1. w-AlN, gallium–vacancy complex (Ga$_{Al}$–Va$_{N}$), charge +2, spin 1/2, about Cs symmetry, nucleus: N with 3 Al at 1.88 to 1.91 Å and 1 Ga at 1.90 Å, 1.9 Å from the atom with the most spin: PBEsol on HSE06 geometries isotropic hyperfine parameter A$_{iso}$ of ¹⁴N 4.71 MHz, ¹⁴N dipolar HFCC A$_{dip}$ (A∥ = A$_{iso}$ + 2A_dip) 2.51 MHz, ¹⁴N quadrupole coupling constant e²qQ/h 1.49 MHz, atomic spin population (Voronoi partitioning) 0.048 electrons
2. h-BN [P6$_{3}$/mmc], silicon–silicon complex (Si$_{B}$–Si$_{B}$), at the measured lattice, charge +1, spin 1/2, about C1 symmetry, nucleus: N with 2 B at 1.43 to 1.44 Å and 1 Si at 1.70 Å, 1.7 Å from the atom with the most spin: DD-PBE0 on HSE06 geometries isotropic hyperfine parameter A$_{iso}$ of ¹⁴N 19.0 MHz, ¹⁴N dipolar HFCC A$_{dip}$ (A∥ = A$_{iso}$ + 2A_dip) 3.16 MHz, ¹⁴N quadrupole coupling constant e²qQ/h -1.26 MHz, atomic spin population (Voronoi partitioning) 0.058 electrons